According to HSE06 on r2SCAN geometries, a Ga atom (bonded to 4 O at 1.84 to 1.86 Å) in amorphous InGaZnO<sub>4</sub> with a low mass density of 5.53 g cm⁻³ (pristine structure from quench run 4) (remark: such values missed their lab check; a learned potential made the glass) has a ⁷¹Ga C_Q of 8.0 MHz.